formula  symmetry  system  functional  surface energy γ [J/m²]
Ag2Ga2SeS3  C2  (110) surface  r²SCAN  0.43